crystal  symmetry  system  method  remark  result
amorphous In-Ga-Zn-O (In:Ga:Zn = 5:1:6)  -  O atom (neighbours Zn at 1.94 Å (which has 3 O), Zn at 1.97 Å (4 O), Zn at 1.99 Å (3 O), Zn at 2.03 Å (4 O); 2.61 Å from the defect) at an O vacancy (charge 0; the missing O was bonded to 2 In and 2 Zn; nearest metals In at 1.7 Å, Zn at 1.7 Å, In at 2.4 Å, Zn at 2.7 Å and Zn at 3.1 Å), 1 eV broadening, energies calibrated against the measured ZnO peak  r²SCAN with half a core hole  not checked against measurements; a learned potential made the glass  peak cross-section of the O K-edge absorption (1st of 2 peaks) 1.12 Mb; peak cross-section of the O K-edge absorption (2nd of 2 peaks) 1.09 Mb
bare amorphous InGaZnO4 substrate  -  C atom (bonded to H and 2 C; one of 5 alike) of intact adsorbed aniline, at a coverage of 0.86/nm²  HSE06 ΔSCF on r²SCAN+rVV10 geometries  not checked against measurements; one small patch, and a learned potential made the glass  core-level C 1s binding-energy shift (relative to C bonded to H and 2 C in gaseous aniline, a mean over 5 such atoms) 0.97 eV
polar Pca2₁ phase of ZrO2 with 6.25 cat.% Ga and compensating vacancies on 1.56% of O sites  -  (001) film, equibiaxial strain -1%, one SQS realization (Zr30Ga2O63), lowest unconstrained path found for polarization switching in 32 f.u.  HSE06 on r²SCAN+rVV10 geometries  -  calculated band gap (at the transition state) 5.1 eV
clean Pt(111)  -  surface Pt atom (bonded to 9 Pt, and to Si of the adsorbate; 0.2 Å above the adsorbate-free surface's top heavy atom) beside the adsorbed product of the step SiHMe3 → SiMe3* + H*, at a coverage of 0.94/nm²  r²SCAN on r²SCAN+rVV10 geometries  the program warned about the relaxation's electronic state; the product may have lower forms  Bader charge of Pt (ground state) -0.52 e; Bader charge of Pt (with the core hole, counting its charge) -0.40 e
amorphous In-Ga-Zn-O (In:Ga:Zn = 1:1:2)  -  Zn atom (bonded to 3 O; to 4 O without the defect; 1.92 Å from the defect) at an O vacancy (charge 0; the missing O was bonded to 1 In, 1 Ga and 2 Zn; nearest metals Zn at 1.8 Å, In at 1.9 Å, Zn at 1.9 Å, Ga at 2.5 Å and Zn at 3.4 Å)  HSE06 on r²SCAN geometries  such values missed their lab check; a learned potential made the glass  quadrupole coupling C_Q of ⁶⁷Zn -19.7 MHz
AlN  P63mc  Ge on Al's site at the perfect basal screw dislocation, Burgers vector 1/3⟨11-20⟩, line along ⟨11-20⟩, core structure: shuffle set, in the middle of a six-membered ring, one defect per 12.4 Å of line  HSE06 on r²SCAN geometries  the same calculation in r2SCAN missed its lab check in Si  binding energy to the dislocation (positive if they attract, charge +1) 0.12 eV; binding energy to the dislocation (positive if they attract, charge -1) 2.12 eV
regular Si-N bond near the interface of nitrided SiO2 on the polar faces of 4H-SiC  -  0.3 Å into the amorphous SiO2 from interface 1, the Si face, (0001), of 4H-SiC against nitrided SiO2, total charge 0, reaction: among the atoms of Si-N + HCl, a step that breaks Si-C and Cl-H and forms Si-Cl, Si-C and N-H  DFT-r2SCAN  one path at one site in one model; a more direct path may be much lower; more than one step, with one saddle converged; not checked against measurements  reverse barrier 1.92 eV
amorphous Ga-Zn-O with Ga:Zn = 1:5  -  Zn atom (bonded to 4 O; 1.99 Å from the defect) at an O vacancy (charge +2; the missing O was bonded to 1 Ga and 3 Zn; nearest metals Zn at 2.0 Å, Zn at 2.4 Å, Zn at 2.6 Å, Ga at 2.6 Å and Zn at 3.0 Å)  DFT-r2SCAN  not checked against measurements; a learned potential made the glass; without the cell's charged background, about 0.2 eV higher per unit of positive charge; with the core hole its sign may differ  initial-state Zn 1s binding-energy shift (relative to its element's mean in the defect-free film) -0.10 eV; initial-state Zn 1s binding-energy shift (relative to the same atom without the defect) -0.11 eV